Simulation summary

Within DFT-r2SCAN, BaNaRb2F6 in Fm-3m (remark: doubtful: the average over energy may be far from the value at the Fermi level itself, and can even change the other way) is found to have a density of states within about 0.2 eV of the Fermi level of 1.252 states/eV per atom.
OsPt2 in P-3m1 was studied in DFT-r2SCAN, where its density of states within about 0.2 eV of the Fermi level equals 1.064 states/eV per atom, its mean Fermi velocity equals 4.802 10⁵ m/s, its Drude plasma energy (mean over directions) equals 7.683 eV, its Drude plasma energy (in the basal plane) equals 8.114 eV, its Drude plasma energy (along c) equals 6.739 eV and its resistivity times mean free path, ρλ (mean over directions) equals 5.093 10⁻¹⁶ Ω m².
PbSi3 in C2/m was studied in r²SCAN+rVV10, where its density of states within about 0.2 eV of the Fermi level equals 0.070 states/eV per atom.
Within TM, MgRuAs in P-62m is found to have a density of states within about 0.2 eV of the Fermi level of 0.350 states/eV per atom.